* OSSrZn in P63mc: GGA-PBEsol energy of formation -1.9 eV per atom
* MgSSeZn in Pmm2, (001) in-plane biaxial strain of +2%: LAK volume 24 Å³ per atom